DFT results

## Al_5 on the (101) surface of α-cristobalite SiO2 bearing 4.9 F atoms per nm², most stable three-dimensional or standing geometry
r2SCAN+rVV10 results
smallest Al-Al separation within the cluster: 2.46 angstrom
nearest-neighbour distance to surface F: 3.26 angstrom
total Hirshfeld spin moment of the cluster: 1.0 μ_B
E_adh, frozen free-cluster reference (positive = bound): 0.40 eV

## hydroxylated monoclinic HfO2(-111), with 2.3 terminal OH and 2.3 bridging OH per nm², band of the bend of OH bonded to two Hf (mixed with the Hf-O stretch of OH bonded to two Hf; the 4th highest in wavenumber of 5 such; one mode per cell) at the reacting site after the step O-HfCl3* + H2O → O-HfCl2(OH)* + HCl (earlier: HfCl4 binds at O-H and loses Cl as HCl), 1.3 nm² cell
DFT (PBEsol) results
remark: such values missed their lab check in r2SCAN+rVV10; the product may have lower forms
band position (harmonic approximation): 599 1/cm

## partially F-substituted Si(100)-(2×1):H (one H per dimer atom, 1.7 H nm⁻² exchanged for F), in-plane supercell area: 1.18 nm2
rev-vdW-DF2//r2SCAN+rVV10 results
remark: r2SCAN+rVV10 missed its lab check on level shifts
vacuum level shift relative to the unmodified surface, referenced to the electrostatic potential deep in the slab: 0.37 eV

## isolated system of one neutral beryllium atom and one neutral silicon atom, putative electronic ground state
scalar-relativistic r2SCAN results
gap from the lowest to the next electron configuration found with the atoms 1.1 Å apart: 0.16 eV
gap from the lowest to the next electron configuration found with the atoms 1.2 Å apart: 0.40 eV
gap from the lowest to the next electron configuration found with the atoms 1.3 Å apart: 0.71 eV
gap from the lowest to the next electron configuration found with the atoms 1.4 Å apart: 0.12 eV
gap from the lowest to the next electron configuration found with the atoms 1.5 Å apart: 0.33 eV
gap from the lowest to the next electron configuration found with the atoms 1.6 Å apart: 0.70 eV

## Rh2Si [Pnma], (111) surface, outer planes as cut: Si/Rh/Rh/Rh at depths of 0.0/0.6/0.8/1.0 Å, axes: 5.5 × 3.9 × 7.4 Å
r2SCAN+rVV10//rev-vdW-DF2 results
remark: not checked against measurements
electron work function: 4.84 eV

## beta-ZrF4 (100), reaction Zr(CH3)3* + F* + CH4(g) → Zr(CH3)4* + HF(g) at a top Zr atom (originally bonded to 6 F), in-plane supercell area: 1.54 nm2
r2SCAN+rVV10 results
remark: not checked against measurements
ΔE of ligand uptake: 3.13 eV

## gas-phase reaction SnH3F → SnH2F + H
CCSD(T)//PBE0-D3(BJ) results
bond strength as the dissociation enthalpy at T = 298 K: 318.2 kJ mol⁻¹

## CZr [Fm-3m], neutral vacancy on the zirconium sublattice (V_{Zr}), reconstructed geometry with off-site host C, μ_Zr = μ(pure Zr)
PBEsol on rescaled r2SCAN geometries results
remark: not checked against measurements
E_f: 7.74 eV

## single Mn adatom on θ-TaN(0001), with a full layer of NH in the places of the next N
transition-state theory on r2SCAN+rVV10 with rev-vdW-DF2's prefactor results
remark: this method missed its lab check on barriers; the program warned about an electronic state; the slab's magnetism may be an artefact; an idealized termination
hopping rate per path in the easiest direction at 25 °C: 62 s⁻¹
hopping rate per path in the easiest direction at 100 °C: 10000 s⁻¹
hopping rate per path in the easiest direction at 250 °C: 3.6e+06 s⁻¹
hopping rate per path in the easiest direction at 400 °C: 9.3e+07 s⁻¹

## one Ir atom on free-standing monolayer h-BN with a single B vacancy, at 2% biaxial tension, at the transition state for passing through
r2SCAN+rVV10 results
distance of the atom from the monolayer mid-plane: 0.01 angstrom
net Bader charge of Ir: 0.91 e
Hirshfeld spin moment of Ir: 0.00 μ_B
total spin moment M_tot: 0 μ_B
minimum Ir–N separation: 1.82 angstrom
sheet distortion energy (E_dist): 0.71 eV

## Cl⁻ formation from gaseous GaClBr2 by electron-induced ion-pair dissociation, leaving GaBr2⁺
PBE0-D3(BJ)//ωB97X-D3(BJ) results
remark: not checked against measurements
Eth (thermochemical, 0 K): 8.32 eV

## gaseous W(OSiH2OSiH2OSiH2Cl)Cl4
ωB97M-V//ωB97X-D3(BJ) results
GS spin multiplicity: 2